Simulation summary

U2Fe3Si (P63/mmc) | DFT-PBEsol | calculated bandgap: 0.0 eV